HBr adspecies on the Si termination of Mo₅Si₃(110)
functional: optB88-vdW//rev-vdW-DF2
remark: the same calculation in rev-vdW-DF2 missed its lab check on binding energies
G_ads (harmonic), 10 Pa, 200 °C: 0.65 eV
G_ads (harmonic), 10 Pa, 300 °C: 0.85 eV
G_ads (harmonic), 10 Pa, 400 °C: 1.06 eV

glassy HfSiO₄, reaction Si-O + H2O → Si-OH + H-O of one molecule with one Si-O bond, one site chosen for a low-lying TS, bond length 1.65 Å, attacked Si neighbors: 4 O, leaving O neighbors: 1 Si + 2 Hf, angles to the bond: 102°, 127°
functional: r²SCAN on r²SCAN+rVV10 geometries
remark: not checked against measurements; a learned potential made the glass; other bonds change too; the search is unsure in glasses with a metal
energy of the pre-reaction complex relative to the gas-phase molecule and the bare glass: -0.46 eV

rhombohedral ordered PbZr₀.₅Ti₀.₅O₃ (R3m), H replacing O, Wyckoff position 9b, coordinated by 1 Ti and 1 Zr at 2.05 Å on average, elemental reservoirs
functional: DFT-HSE06
remark: not checked against measurements
formation energy with the Fermi level at midgap: 3.33 eV
most stable charge state with the Fermi level at midgap: 1 e
energy of formation for net charge +1 with the electron chemical potential at the VBM: 1.36 eV
energy of formation for net charge 0 with the electron chemical potential at the VBM: 4.42 eV
energy of formation for net charge -1 with the electron chemical potential at the VBM: 8.22 eV

ion-pair process e⁻ + MoH(CO) → [MoH]⁻ + [CO]⁺ + e⁻ (gas phase)
functional: ωB97M-V//ωB97X-D3(BJ)
remark: not checked against measurements; a ground state's spin is unsure
Eth (thermochemical, 0 K): 14.52 eV

free-standing HfO₂ slab (parent phase: polar orthorhombic Pca21, orientation: (101), cation layers: 8), polar c axis, 3 O replaced with F (2 F per O) on each face of a 36 Å² surface cell
functional: r²SCAN+rVV10
remark: not checked against measurements; it may have no barrier to the lower form; only metastable; the k-mesh can miss a band edge
ionization potential E_vac − E_VBM at the positively polarized surface: 8.64 eV
IP on the negative side of the polarization: 10.22 eV
depth of the conduction band minimum below the vacuum level of the positive polar face: 4.48 eV
χ (P⁻ surface): 6.06 eV
calculated E_gap (counting any surface states): 4.16 eV

second transition state in the aqueous cleavage of the Si-O bond of Si(CH3)-O at a corner of the cage Si4O6, whose other corners bear H (a cluster model of a low-k organosilicate) by OH⁻, 3 further explicit waters, etchant at 1 mol/L, associative path; at this point: Si-O breaks
functional: B3LYP-D4/C-PCM
length of the Si–O bond to the leaving group: 2.112 Å
imag. freq. (abs. value): 133 1/cm

the gas-phase protolysis Ni(CH2CHCH2)Cp + HI → NiCpI + CH3CHCH2
functional: transition-state theory with Eckart tunneling on ωB97M-V//ωB97X-D3(BJ)
remark: this method missed its lab check on rates; needs a change of spin, so may be far slower
triplet-channel log_10(reaction probability per collision) at 100 °C and p → ∞: -10.8
triplet-channel log_10(reaction probability per collision) at 200 °C and p → ∞: -9.0
triplet-channel log_10(reaction probability per collision) at 300 °C and p → ∞: -7.7
triplet-channel log_10(reaction probability per collision) at 400 °C and p → ∞: -6.8

low-density amorphous InGaZnO₄ (4.75 g/cm³), O atom (bonded to 2 In, 1 Ga and 1 Zn; 3.92 Å from the defect) at interstitial H (charge -1; as a hydroxyl; nearest metals In at 2.5 Å, Zn at 2.6 Å, In at 2.8 Å, Zn at 2.8 Å and Zn at 2.8 Å)
functional: HSE06 on r²SCAN geometries
remark: such values missed their lab check; a learned potential made the glass; metals trap two of the electrons, and in HSE06 such forms are almost never as stable as charge +1; includes a lasting rearrangement of the glass
¹⁷O QCC (C_Q): 2.74 MHz

reaction CoH(PF3)4(g) + 2 SiHCl3(g) → CoSi(s) + SiCl4(g) + 4 PF3(g) + 1/2 H2(g) + 2 HCl(g)
functional: RPBE//rev-vdW-DF2
remark: this method missed its lab check, putting depositions too far uphill
electronic energy of reaction: 1.86 eV
Gibbs reaction energy at 200 °C, all gases at 1 bar each: -1.58 eV
Gibbs reaction energy at 300 °C, all gases at 1 bar each: -2.23 eV
Gibbs reaction energy at 400 °C, all gases at 1 bar each: -2.86 eV

thermal ALD of NiSi on Ni/Si-terminated NiSi(111) from NiCp2, then SiH3N(CH3)2, doses: 10 Pa for 2 s then 100 Pa for 10 s, with 5 s purges
functional: a mean-field microkinetic model on RPBE//rev-vdW-DF2 (worse than guessing on published processes)
remark: this model missed its lab check; the model has no sink for the precursor's carbon, so any that stays limits growth; no growth of NiSi, with solid SiC favoured; that may be false, as this functional puts deposition too far uphill; not yet steady
net Ni growth per cycle at 100 °C: 0.00 atoms/nm²
net Si growth per cycle at 100 °C: 0.00 atoms/nm²

polar orthorhombic (Pca21) ZrO2 with Ce on 6.25% of the cation sites, (111) film at +3% biaxial strain, one quasi-random Zr30Ce2O64 cell, uniform polarization reversal with oxygen crossing the cation planes, through Pbcm
functional: r²SCAN+rVV10
remark: this method missed its lab check; real films switch at far lower fields
forward-switching intrinsic Ec, from the steepest gradient of the energy–polarization path: 14.4 MV/cm
ideal coercive field from the steepest point of the switching energy profile, backward: 14.8 MV/cm

beta-silicon nitride, H-vacancy pair (Hᵢ–V_Si), charge -3, atom: N with 1 H at 1.03 Å and 2 Si at 1.68 Å, 1.0 Å from the defect
functional: HSE06 ΔSCF on r²SCAN geometries
remark: such values missed their lab check
nitrogen 1s core-electron binding energy minus its value at the same site in the defect-free lattice: -1.81 eV
N 1s XPS chemical shift vs. the mean of all nitrogen sites in the defect-free crystal: -2.11 eV

rutile TiO₂ with 2 Ti replaced by Dy and 1 oxygen vacancy in a supercell of 8 formula units, stress-free orthorhombic cell (Imm2), most stable ordering examined, axes of the rutile prototype with a ≤ b
functional: r²SCAN+rVV10
remark: not checked against measurements; undoped rutile TiO2 comes out much too soft; includes local shifts around the defects
average a-axis polar displacement of titanium atoms: 0.081 Å
average Ti polar off-centering along b: 0.081 Å
avg. Ti polar shift ∥ c: 0.000 Å
point-charge polarization with formal ionic charges: 10.0 μC/cm2

SiHBr₂_ads on molybdenum (110)
functional: rev-vdW-DF2
remark: this method missed its lab check; some starts fell apart, so it may be short-lived
ΔE_form with HBr, SiH₄ and H₂ gases as the energy reference: -3.57 eV

Cl-covered Si0.75Ge0.25(001)-2×1, strained to the lattice of Si (−1.0%), reaction SiH4(g) + Cl* → H* + SiH3Cl(g) (exchange with a surface group; the two bonds swap partners) at a surface Si atom, 2.36 nm² cell
functional: transition-state theory on r²SCAN+rVV10
remark: not checked against measurements; one random arrangement of the alloy
log10 r (r in s⁻¹ per free site), from the gas phase at 1 Torr and 400 °C: -8.2
log10 r (r in s⁻¹ per free site), from the gas phase at 1 Torr and 600 °C: -5.6
log10 r (r in s⁻¹ per free site), from the gas phase at 1 Torr and 800 °C: -3.9
log10 r (r in s⁻¹ per free site), from the gas phase at 1 Torr and 1000 °C: -2.7

Si₀.₅Ge₀.₅(100)-(2×1) slab with every dimer atom bonded to a single H, etch step (*Ge)2(*GeH)SiH + H(g) → (*Ge)2SiH2 + *GeH• (H• breaking the Si-Ge dimer bond, from the Si side), four-coordinate silicon site, initial bond distances 1.49 Å to hydrogen and 2.38, 2.39 and 2.44 Å to germanium, 1.22 nm² cell
functional: r²SCAN+rVV10
remark: not checked against measurements; one random arrangement of the alloy
reaction energy referenced to the separated reactants: -1.45 eV

beta-Ga2O3 (C2/m), C on O's site, on the O site with 3 Ga neighbours at a mean 1.87 Å, net spin 1 μB at charge +1 and 0 μB at charge 0
functional: DFT-HSE06
remark: one charge is never the lowest (negative U)
E(+1/0) - E_VBM: 1.90 eV
E_CBM - E(+1/0): 2.30 eV

gas-phase reaction SnH3 → SnH2 + H
functional: ωB97M-V//PBE0-D3(BJ)
bond dissociation enthalpy at 298 K: 205.0 kJ/mol
ΔGr at 298 K and 1 bar: 174 kJ/mol
ΔGr at 500 K and 1 bar: 152 kJ/mol
ΔGr at 700 K and 1 bar: 130 kJ/mol

a-In-Zn-O (cation ratio In:Zn = 5:1), O atom (bonded to 4 In; 3.27 Å from the defect) at interstitial H (charge -1; as a hydroxyl; nearest metals In at 2.7 Å, In at 2.8 Å, In at 2.8 Å, In at 2.8 Å and In at 2.9 Å)
functional: DFT-r2SCAN
remark: not checked against measurements; a learned potential made the glass; metals trap two of the electrons, and in HSE06 such forms are almost never as stable as charge +1; includes a lasting rearrangement of the glass; without the cell's charged background, about 0.2 eV higher per unit of positive charge; with the core hole its sign may differ
O 1s binding energy shift in the initial-state approximation, relative to the O mean in the pristine film: 0.36 eV
change in the atom's initial-state O 1s binding energy on introducing the defect: -0.04 eV

amorphous In-Zn oxide (In:Zn = 1:3), In atom (with a share of the trapped electrons; neighbours O at 2.11, 2.24, 2.26 and 2.44 Å; nearest metal Zn at 2.74 Å; 1.89 Å from the defect) at an O vacancy (charge 0; the missing O was bonded to 1 In and 3 Zn; nearest metals Zn at 1.7 Å, In at 1.9 Å, Zn at 2.1 Å, Zn at 2.4 Å and Zn at 3.2 Å)
functional: HSE06 ΔSCF on r²SCAN geometries
remark: not checked against measurements; a learned potential made the glass; it may ionize in a larger cell
ΔBE(In 3d) relative to the In mean in the defect-free film: -0.60 eV

cubic purple gold (Fm-3m), N interstitial
functional: DFT-PBEsol
remark: not checked against measurements
formation energy relative to the most stable N site in the extreme Au-rich limit, where a native defect has zero formation energy: 0.00 eV
formation energy relative to the most stable N site in the extreme Al-rich limit, where a native defect has zero formation energy: 1.08 eV
formation energy relative to the most stable N site, at the midpoint of the chemical potential range: 0.21 eV

acetic acid adsorbed on α-cristobalite SiO2(101) with 4.9 F per nm², undissociated, 0.61 molecules/nm²
functional: r²SCAN+rVV10
net Bader charge of the adsorbate: 0.02 e
vacuum-level change caused by the adsorbate: -0.37 eV

gas-phase reaction AlMeCl2 + HF → AlFCl2 + CH4
functional: transition-state theory on ωB97M-V//PBE0-D3(BJ)
remark: not checked against measurements; the reactants first form a complex; the barrier from the reactants' complex may be much higher
log10(k′/s⁻¹), with k′ the pseudo-first-order rate constant at 100 Pa co-reactant and 200 °C: 4.4
log10(k′/s⁻¹), with k′ the pseudo-first-order rate constant at 100 Pa co-reactant and 300 °C: 4.2
log10(k′/s⁻¹), with k′ the pseudo-first-order rate constant at 100 Pa co-reactant and 400 °C: 4.0

OH/H-terminated Ge(100)-(2×1) (one of each per dimer, all OH on the same side of the dimer row), band of the bend of GeH bonded to three Ge (the higher in wavenumber of 2 such; one mode per cell) at the reacting site after the step O-H* + Hf(NMe2)4 → O-Hf(NMe2)3* + HNMe2, computational cell 1.3 nm² in area
functional: rev-vdW-DF2
remark: the product may have lower forms
ω_harm: 531 1/cm

a-Al₂O₃ with a surface OH coverage of 7.2 per nm², reaction [CHO2]* + Mo(CO)6 → [CHO2]Mo(CO)5* + CO at a full inhibitor layer of HCOOH (bound by HCOOH + OH* → CHO2* + H2O; 4.5 per nm²), 1.11 nm² of surface per supercell
functional: rev-vdW-DF2//r²SCAN+rVV10
remark: not checked against measurements; one patch of a glass that a learned potential made; the slab has a lower form
ETS − E(separated reactants): 0.85 eV
ΔE‡ (from the adsorbed state): 1.28 eV
energy change of reaction from isolated reactants to adsorbed products: 0.32 eV
ΔE, separated reactants → separated products: 0.41 eV

F at the (11-21)[1-100] symmetric tilt grain boundary in hcp Ru, substituting for Ru, 4.77 solute atoms per nm²
functional: LAK + Landauer transport
remark: the same calculation in r2SCAN missed its lab check on pure metals' clean boundaries; the solute changed the boundary's structure
change in specific resistance relative to the clean grain boundary: 0.396 fΩ m²
resistance-area product: 0.794 fΩ m²
mean probability of electron backscattering at the interface: 55.5 %
Landauer G/A: 0.6994 ×10¹⁵ S/m²

a single Rh adatom on W(110)
functional: DFT-PBEsol
remark: the same calculation in r2SCAN+rVV10 missed its lab check on barriers
adatom migration barrier for hopping in the most favorable direction: 0.759 eV

clean (001)-oriented monoclinic ZrO₂ surface, surface O atom (bonded to 3 Zr; 1.7 Å below the surface's top heavy atom; one of 4 alike)
functional: PBEsol ΔSCF on r²SCAN+rVV10 geometries
remark: its lab check passed, but had no case like this; the surface is metastable, as it has a lower form
EB(O 1s) (E_vac = 0, calibrated to one experimental line): 536.11 eV
EB(O 1s) − EB(substrate O 1s): 0.29 eV

thermal Ir ALD on Ir(111) with (EtCp)Ir(CHD) as the precursor, CH₃CH₂I as the first co-reactant and H₂ as the second, doses: 10 Pa for 2 s then 100 Pa for 10 s then 100 Pa for 10 s, with 5 s purges, chd: 1,3-cyclohexadiene
functional: a mean-field microkinetic model on r²SCAN+rVV10//rev-vdW-DF2 (worse than guessing on published processes)
remark: this model missed its lab check; the model has no sink for the precursor's carbon, so any that stays limits growth; no growth of Ir; that may be false, as this functional puts deposition too far uphill
net Ir growth per cycle at 100 °C: 0.00 atoms/nm²

gas-phase dissociation PdCl2(PMe3)⁻ → PdCl(PMe3)⁻ + Cl
functional: ωB97M-V//ωB97X-D3(BJ)
remark: not checked against measurements
ΔE of dissociation at 0 K: 3.09 eV

F-43m InAs containing 6.6×10²⁰ cm⁻³ of Sn_In defects (3.7% of In sites), ordered neutral dopants, r2SCAN+rVV10 lattice parameters of the pristine host, spin-orbit coupling neglected
functional: HSE06 on r²SCAN geometries
remark: this method missed its lab check; the sampled k-points may miss some valleys
absorption-edge blueshift for the pristine host with as many added electrons and a uniform compensating background: 1.487 eV
conductivity effective mass of the undoped host with an equal electron concentration in jellium: 0.231 m0
Drude plasma frequency of the pristine host with the same electron concentration and a uniform compensating background: 1.98 eV

amorphous mixed oxide of indium, gallium and zinc in the atomic proportions 10:1:1, O atom (neighbours Ga at 1.85 Å (which has 4 O), In at 2.04 Å (5 O), In at 2.22 Å (5 O); 2.87 Å from the defect) at an O vacancy (charge +2; the missing O was bonded to 3 In; nearest metals In at 2.3 Å, In at 2.5 Å, In at 3.0 Å, In at 3.2 Å and In at 3.5 Å)
functional: r²SCAN with half a core hole
remark: such values missed their lab check; a learned potential made the glass
O K-edge onset energy relative to that of the same atom in the defect-free cell: -0.60 eV
O K-edge NEXAFS centroid shift referenced to the same atom without the defect: -0.06 eV